* a free-standing (100) film of 6 cation layers cut from antipolar orthorhombic (Pbca) Hf0.5Zr0.5O2, indexed on a 10.0 × 5.2 × 5.1 Å cell, Hf and Zr in alternate planes, with 2 × (O replaced by NH) on each face per 27 Å² cell: r²SCAN on r²SCAN+rVV10 geometries (remark: not checked against measurements) γ_surf (mean of both faces, relative to the crystal and free NH3 and H2O at 0 K) 3.12 J/m², total energy referenced to the monoclinic (P21/c) bulk crystal and isolated NH3 and H2O at T = 0 K 900.5 meV per cation, parent-crystal ΔE vs. bulk monoclinic (P21/c) 40.9 meV per cation, energy of reaction of the bare film with NH3 to release H2O, per O replaced by NH (exothermic if negative) 0.936 eV
* unsupported 6-cation-layer ZrO2 (001) slab cleaved from the tetragonal P42/nmc phase, indexed on a 3.6 × 3.6 × 5.2 Å cell, with 1 × (O replaced by 2 Cl) on each face per 26 Å² cell: LDA on r²SCAN+rVV10 geometries (remark: not checked against measurements; it may have no barrier to the lower form; only metastable) γ_surf (mean of both faces, relative to the crystal and free HCl and H2O at 0 K) 1.08 J/m², total energy referenced to the monoclinic (P21/c) bulk crystal and isolated HCl and H2O at T = 0 K 346.5 meV per cation, ΔE per O → 2 Cl exchange vs. the bare slab (HCl in, H2O out, negative if favorable) -0.934 eV, abs(E_vac(top face) − E_vac(bottom face)) 0.00 eV
* unsupported 8-cation-layer (110) slab cleaved from ferroelectric o-HfO2 (Pca21), polar axis c, with 1 NH3 taken up on each face per 36 Å² cell: LDA on r²SCAN+rVV10 geometries (remark: not checked against measurements) γ_surf (mean of both faces, relative to the crystal and free NH3 at 0 K) 1.09 J/m², relative energy ΔE taking the bulk m-phase (P21/c) and isolated NH3 at 0 K as zero 358.3 meV per cation, parent-crystal ΔE vs. bulk monoclinic (P21/c) 48.6 meV per cation, binding energy per adsorbed NH3 relative to the pristine film (negative for favorable binding) -1.788 eV